{"compound": "freestanding (001)-oriented tetragonal ZrO2 (P42/nmc) thin film with a thickness of 7 cation layers", "system": "hkl relative to a 3.6 Å × 3.6 Å × 5.2 Å cell, unpassivated", "method": "r2SCAN+rVV10", "remark": "the same calculation in HSE06 missed its lab check; the k-mesh can miss a band edge", "ionization energy from the bulk VBM averaged over both surfaces [eV]": 8.14}
{"compound": "freestanding (101)-oriented tetragonal Hf0.5Zr0.5O2 (P42/nmc) thin film with a thickness of 5 cation layers", "system": "indices based on a 3.6 × 3.6 × 5.2 Å unit cell, alternating Hf/Zr layers, 1 substitution(s) of 2 F for one O per 45 Å² on each side", "method": "one-shot HSE06 on r2SCAN+rVV10 orbitals and geometries", "remark": "this method missed its lab check; the k-mesh can miss a band edge", "IE from the bulk valence band edge (higher-E_vac face) [eV]": 9.14, "ionisation energy I from bulk E_v at the face with lower E_vac [eV]": 9.10}
{"compound": "freestanding (101)-oriented tetragonal HfO2 (P42/nmc) thin film with a thickness of 6 cation layers", "system": "indexed on a 3.6 × 3.6 × 5.2 Å cell, 1×2 cell, bare, doped with 1 Si for Hf per 89 Å² cell, dopants in the middle layers", "method": "r2SCAN+rVV10", "remark": "not checked against measurements; the k-mesh can miss a band edge", "ionisation energy I (mean of top and bottom faces) [eV]": 7.17, "electron affinity averaged over both surfaces [eV]": 2.33, "theoretical E_gap (counting any surface states) [eV]": 4.8}
{"compound": "freestanding (100)-oriented monoclinic HfO2 (P21/c) thin film with a thickness of 6 cation layers", "system": "clean film held at +1.5% biaxial lattice strain", "method": "one-shot HSE06 on r2SCAN+rVV10 orbitals and geometries", "remark": "not checked against measurements; the k-mesh can miss a band edge", "ionisation energy I (mean of top and bottom faces) [eV]": 8.30, "electron affinity averaged over both surfaces [eV]": 3.00, "theoretical E_gap (counting any surface states) [eV]": 5.3}
{"compound": "a free-standing (110) film of 8 cation layers cut from cubic (fluorite, Fm-3m) CeO2", "system": "with 1 H2O taken up on each face per 42 Å² cell", "method": "r2SCAN+rVV10", "remark": "not checked against measurements; sensitive to the arrangement of H; the k-mesh can miss a band edge", "ionisation potential referenced to the higher of the two faces' vacuum levels [eV]": 6.25, "ionization energy of the surface with the lower vacuum level [eV]": 6.20, "electron affinity referenced to the higher of the slab's two vacuum levels [eV]": 4.19, "electron affinity (EA) on the lower-vacuum-level side [eV]": 4.15, "theoretical E_gap (counting any surface states) [eV]": 2.0}
{"compound": "free-standing (01-12)-cut membrane of corundum-structured Al2O3 (R-3c) comprising 3 cationic layers", "system": "hkl relative to a 4.8 Å × 4.8 Å × 13.0 Å cell, unpassivated", "method": "one-shot HSE06 on r2SCAN+rVV10 orbitals and geometries", "remark": "not checked against measurements; the k-mesh can miss a band edge", "ionisation potential referenced to the higher of the two faces' vacuum levels [eV]": 8.56, "ionization energy of the surface with the lower vacuum level [eV]": 6.68, "electron affinity referenced to the higher of the slab's two vacuum levels [eV]": 3.54, "electron affinity (EA) on the lower-vacuum-level side [eV]": 1.66, "theoretical E_gap (counting any surface states) [eV]": 5.0}
{"compound": "a free-standing (100) film of 7 cation layers cut from body-centred tetragonal (P42/mnm) GaN", "system": "indexed on a 5.5 × 5.5 × 3.2 Å cell, bare", "method": "r2SCAN+rVV10", "remark": "the same calculation in HSE06 missed its lab check; the k-mesh can miss a band edge", "ionization energy from the bulk VBM averaged over both surfaces [eV]": 5.94}
{"compound": "a free-standing (100) film of 6 cation layers cut from β (C2/m) Ga2O3", "system": "indexed on a 12.2 × 3.0 × 5.8 Å cell, at -2% biaxial strain, bare", "method": "one-shot HSE06 on r2SCAN+rVV10 orbitals and geometries", "remark": "this method missed its lab check; the k-mesh can miss a band edge", "ionization energy from the bulk VBM averaged over both surfaces [eV]": 8.22}
{"compound": "freestanding (101)-oriented tetragonal HfO2 (P42/nmc) thin film with a thickness of 6 cation layers", "system": "indexing cell 3.6 × 3.6 × 5.2 Å, adsorbates: none, defects per 45 Å² cell: 2 Gd_Hf and 1 V_O, dopant location: middle layers", "method": "r2SCAN+rVV10", "remark": "not checked against measurements; the doped film is only metastable; the k-mesh can miss a band edge; 4f levels left out", "ionisation potential referenced to the higher of the two faces' vacuum levels [eV]": 7.16, "ionization energy of the surface with the lower vacuum level [eV]": 6.73, "electron affinity referenced to the higher of the slab's two vacuum levels [eV]": 2.80, "electron affinity (EA) on the lower-vacuum-level side [eV]": 2.38, "theoretical E_gap (counting any surface states) [eV]": 4.4}
{"compound": "free-standing (01-11) film of 2 cation layers cut from hexagonal (P-3m1) La2O3", "system": "hkl relative to a 3.9 Å × 3.9 Å × 6.1 Å cell, unpassivated", "method": "one-shot HSE06 on r2SCAN+rVV10 orbitals and geometries", "remark": "not checked against measurements; the k-mesh can miss a band edge", "ionisation energy I (mean of top and bottom faces) [eV]": 5.70, "electron affinity averaged over both surfaces [eV]": 1.21, "theoretical E_gap (counting any surface states) [eV]": 4.5}